Computed values

formula; symmetry; functional; theoretical band gap [eV]
Nb2TiSi3Ge3; No. 5; HSE06; 0.00
Mn2Cd2SSe3; No. 1; CAM-B3LYP; 4.98
In4CdZn3La4Mg4; No. 215; HSE06; 0.00
CH4N2S; No. 113; HSE06+D3; 4.94